First-principles data

formula  space group  theory  atomic volume [Å3/atom]
TlNiIrCl6  P312, No. 149  r2SCAN+U+rVV10  25.8
Zr3NiIr2Al3  P-62m, No. 189  r²SCAN  16.8
Sr5Sn2Sb6  Pbam, No. 55  r2SCAN+rVV10  34.3
TiNiPd6  P4/mmm, No. 123  r²SCAN  14.5